| formula | space group | system | theory | remark | result |
|---|---|---|---|---|---|
| gold | Fm-3m | 60° 1/2⟨110⟩ dislocation, b ∥ ⟨110⟩ with b = 1/2⟨110⟩, ξ ∥ ⟨110⟩, (111) glide plane, periodic array of dipoles with cores spaced 22 Å | DFT (PBEsol) | not checked against measurements; the shear moduli aren't converged | coefficient of ln(R/rc) in the elastic energy per unit length 0.157 eV/Å |
| silicon carbide | F-43m | Shockley partial of 30° character, Burgers vector 1/6⟨112⟩, line along ⟨110⟩, glide plane (111), core structure: shuffle set, without the glide set's core column, dipole array with cores 14 Å apart | DFT (r2SCAN) | not checked against measurements | coefficient of ln(R/rc) in the elastic energy per unit length 0.319 eV/Å; dislocation excess volume per unit length (average of C and Si cores) 3.1 Å³/Å |
| gallium antimonide | F-43m | undissociated screw dislocation, dislocation with b = 1/2⟨110⟩ lying along ⟨110⟩, lowest-lying core structure located, periodic dipole model, 21 Å between cores | DFT (r2SCAN) | not checked against measurements | coefficient of ln(R/rc) in the elastic energy per unit length 0.307 eV/Å; excess volume per unit length, ΔV/L 3.7 Å³/Å |
| AlAs | F-43m | perfect screw dislocation, Burgers vector 1/2⟨110⟩, line along ⟨110⟩, core structure: shuffle set, in the middle of a six-membered ring, dipole array with cores 20 Å apart | DFT (r2SCAN) | not checked against measurements | coefficient of ln(R/rc) in the elastic energy per unit length 0.336 eV/Å; excess volume per unit length, ΔV/L 0.5 Å³/Å |
| boron arsenide | F-43m | undissociated screw dislocation, dislocation with b = 1/2⟨110⟩ lying along ⟨110⟩, lowest-lying core structure located, periodic dipole model, 17 Å between cores | DFT (r2SCAN) | not checked against measurements | coefficient of ln(R/rc) in the elastic energy per unit length 0.751 eV/Å; excess volume per unit length, ΔV/L 3.0 Å³/Å |
| gallium(III) nitride | P6_3mc | 30° basal-plane Shockley partial, Burgers vector 1/3⟨1-100⟩, line along ⟨11-20⟩, glide plane (0001), core structure: Ga core: glide set, with its core atoms paired along the line; N core: glide set, unreconstructed, dipole array with cores 15 Å apart | DFT (r2SCAN) | not checked against measurements | coefficient of ln(R/rc) in the elastic energy per unit length 0.198 eV/Å; dislocation excess volume per unit length (average of Ga and N cores) 1.3 Å³/Å |
| indium(III) nitride | P6_3mc | pure edge threading dislocation with b = 1/3⟨11-20⟩, Burgers vector 1/3⟨11-20⟩, line along [0001], glide plane (1-100), core structure: 4 ring, dipole array with cores 20 Å apart | DFT (r2SCAN) | not checked against measurements | coefficient of ln(R/rc) in the elastic energy per unit length 0.529 eV/Å; excess volume per unit length, ΔV/L -0.8 Å³/Å |